Simulation summary

Crystal  Space group  Functional  Remark  Formation enthalpy [eV/atom]  measured
trigonal Au₃Cu₅Sn₈  #164  SevenNet-0 (machine-learned potential)  -  -0.10  -
AgSe  F-43m  r2SCAN  doubtful: it includes the strain energy of another functional's geometry  0.09  -
rhombohedral Li₂MnV₃O₈  #160  PBE  -  -2.22  -
orthorhombic Hf₂NbN₃  #63  r2SCAN+rVV10  doubtful: it includes the strain energy of another functional's geometry  -1.77  -
monoclinic Mg₂Cd₂CaZnO₆  #8  LDA  doubtful: it includes the strain energy of another functional's geometry  -2.18  -
Pb2SSe  P-4m2  LAK  -  -0.54  -
hexagonal InP (indium phosphide)  #194  SevenNet-l3i5 (machine-learned potential)  -  0.05  InP (F-43m): formation enthalpy = -88.7 kJ/mol (298 K)
SnGe2O6  C222  AM05  -  -1.34  -